Calculated properties

## BiGeTe3 [P-31m], temperature: 300
r²SCAN+rVV10 results
c-axis κ_lat at 300 K from first-principles Boltzmann transport (r²SCAN): 0.93 W m⁻¹ K⁻¹

## Ca2Sn3O8 [C2/m, No. 12]
r2SCAN results
bulk modulus B: 122 GPa

## Mg3As2 [Fdd2]
r²SCAN+rVV10 results
heat of formation: -0.72 eV per atom
experiment: Mg3As2 (phase not stated): formation enthalpy -88.8 kcal/mol (298 K)

## Y2CF2 [P63mc, No. 186], temperature: 300
r2SCAN results
c-axis κ_lat at 300 K from first-principles Boltzmann transport (r²SCAN): 1.76 W m⁻¹ K⁻¹

## Ru8Al4Sn3Si6 [C2/c, No. 15]
a learned potential, on a structure that the potential relaxed and DFT didn't results
equilibrium volume V0 from ML force field relaxation only (no DFT relaxation): 14.73 Å^3/atom
ΔEf with both energy and relaxation from an ML potential instead of DFT: -0.516 eV per atom
MLIP energy above competing phases (MLIP-relaxed structure, no DFT relaxation): 86 meV per atom

## AlMoF6 [R-3, No. 148], temperature: 300
HSE06 results
remark: without scattering by spins
highest principal lattice thermal conductivity at 300 K from the Peierls–Boltzmann equation with the HSE06 hybrid functional: 8.24 W m⁻¹ K⁻¹
direction-averaged LTC in the isotopically pure limit at 300 K (phonon BTE at the HSE06 level): 6.70 W m⁻¹ K⁻¹
κph(300 K) along a from HSE06 Boltzmann transport calculations: 5.89 W m⁻¹ K⁻¹
lattice thermal conductivity along the b axis at 300 K from the Boltzmann transport equation with HSE06: 5.89 W m⁻¹ K⁻¹
HSE06 lattice thermal conductivity κ_lat in the c direction at 300 K from the phonon Boltzmann equation: 8.24 W m⁻¹ K⁻¹

## LiAuGe2Cl6 [R-3, No. 148]
r2SCAN results
electronic contribution to the dielectric constant from r2SCAN: 3.17

## Y2AlTeSeBr3Cl2 [Pcc2, No. 27]
r2SCAN results
D_calc: 3.51 g/cc
E_compound − E_competing phases: 39 meV per atom
cohesive energy (E_coh): 4.21 eV per atom